DFT results

Q: What does r2SCAN meta-GGA give for tetragonal GaTeZr (P4/nmm, #129) (remark: metallic, and in good metals electrons carry most of the heat)?
A: The ratio of bulk modulus to shear modulus is 1.52, the v_l is 4.76 km/s, the transverse sound velocity is 2.82 km/s, the mean sound velocity v_m is 3.12 km/s, the Debye temperature is 332 K and the theoretical minimum κ_L is 0.74 W/m-K.